Calculated properties

the intermediate in the aqueous cleavage of the Si-H bond of Si(OSiH3)3-H (a cluster model of silicon's native oxide) by acid hydrolysis with H3O⁺, 3 further explicit waters, etchant at 1 mol/L, associative path; at this point: adduct by B3LYP-D4/C-PCM -> Si-H distance (bond to the leaving group) 1.471 Å